Calculated properties

| Crystal | Symmetry | Functional | Result |
|---|---|---|---|
| Ba2Pd6AuSb | C2/m, no. 12 | r2SCAN meta-GGA | V/N 23.2 A^3/atom |
| Rh2Ge3 | C2/m, no. 12 | r2SCAN meta-GGA | elastic constant C44 68.8 GPa; elastic constant C55 77.6 GPa; elastic constant C66 102 GPa; elastic constant C15 33.7 GPa; elastic constant C25 3.5 GPa; elastic constant C35 10.4 GPa |
| WMnRu2 | Fm-3m | r2SCAN meta-GGA | mean atoms-in-molecules (AIM) charge on W 0.76 e; mean atoms-in-molecules (AIM) charge on Mn 0.74 e; mean atoms-in-molecules (AIM) charge on Ru -0.75 e |
| Ca2IrGa | R3m, no. 160 | r²SCAN+rVV10 | rigidity modulus 10.9 GPa; Young's modulus E 29.6 GPa; Poisson's ratio ν 0.36; density ρ 5.06 g/cc; bulk modulus B 24.8 GPa; universal elastic anisotropy index 2.6 |